DFT results

compound & space group & system & theory & remark & result & measured \\
\hline
VGeW & I4mm & - & DFT (PBEsol) & - & Debye characteristic temperature from elastic data 376.5 K & - \\
CuZn$_{2}$GaTe$_{4}$ & I-42m & -1.6% biaxial strain in the (100) plane & DFT (r2SCAN) & - & lowest optical phonon frequency at Γ (imaginary shown as negative) 57.03 cm^-1 & - \\
CoPt2Sn & P4/mmm & - & DFT (PBEsol) & not the ground state; without LO-TO splitting & maximum zone-center phonon frequency (no LO-TO splitting) 205 cm^-1 & - \\
CdZn$_{4}$Se$_{4}$Te & R3m & +1.6% biaxial strain in the (11-20) plane & SOGGA & - & energy relative to the unstrained structure 3.591 meV atom⁻¹; mean biaxial stress (tension positive) 1.610 GPa & - \\
zinc blende cadmium(II) selenide & - & +2% uniaxial strain along [110] & M08-HX & - & theoretical band-gap energy 3.69 eV & unstrained CdSe (zincblende, F-43m): band gap = 1.7 eV (300 K) \\
W$_{5}$Mo$_{4}$ & C2/m & - & DFT (PBEsol) & - & volume 15.5 Å³ per atom & - \\
Ta$_{4}$Al$_{3}$ & P6/mmm & - & PET-MAD-S 1.6 (machine-learned potential) & - & formation energy -0.31 eV/atom & - \\
AgSnBi & F-43m & - & PET-OMat-S (machine-learned potential) & - & Voigt–Reuss–Hill shear modulus 5.60 GPa; Young's modulus (Voigt–Reuss–Hill average) 16.26 GPa; single-crystal elastic constant C11 83.79 GPa; single-crystal elastic constant C12 42.65 GPa; single-crystal elastic constant C44 1.35 GPa; Poisson's ratio ν$_{H}$ in the Hill approximation 0.452 & - \\
Ca$_{2}$PdAl$_{3}$ & R-3m & - & hybrid DFT (HSE06) & doubtful: it includes the strain energy of another functional's geometry & formation energy -0.57 eV/atom & - \\
In$_{5}$Ga$_{3}$N$_{8}$ & Cm & - & DFT (r2SCAN) & - & Γ-point frequency of the computational cell's topmost phonon branch 658.8 cm^-1 & - \\
La2YSc & Pmmm & - & hybrid DFT (HSE06) & doubtful: it includes the strain energy of another functional's geometry & formation energy 0.03 eV/atom & - \\
Mg2ZnS2Te & Cmc21 & - & PET-OMAD-S+D3(BJ) (machine-learned potential) & - & formation energy -1.05 eV/atom & - \\
dizinc titanate (Zn$_{2}$TiO$_{4}$) & P-3m1 & - & hybrid DFT (HSE06) & - & theoretical minimum vertical band gap 4.735 eV & Zn2TiO4 (cubic inverse spinel, Fd-3m): optical gap = 3.56 eV (direct Tauc plot, phase assigned within multiphase powder, diffuse reflectance Tauc plot) \\
indium monophosphide (InP) & P6$_{3}$/mmc & at 2 GPa & mBEEF & - & density of states within about 0.2 eV of the Fermi energy 0.291 states/eV per atom; average band velocity magnitude at E$_{F}$ 5.918 10⁵ m/s & - \\
TiMnPt$_{2}$ & I4/mmm & - & r2SCAN+rVV10 & - & density of states within about 0.4 eV of the Fermi energy 0.648 states/eV per atom; spin polarisation in the vicinity of the Fermi level -41.99 %; maximum spin magnetic moment on a single atom 3.947 μB & - \\
Cs$_{3}$La$_{3}$S$_{3}$Te$_{2}$Se & Cm & - & DFT (r2SCAN) & - & volumetric mass density 4.671 g/cc; mean nearest-neighbour distance 3.154 Å; lattice parameter a 7.784 Å; b-axis length 13.48 Å; c 8.833 Å; ∠(a, c) of the conventional cell 107.1 deg & - \\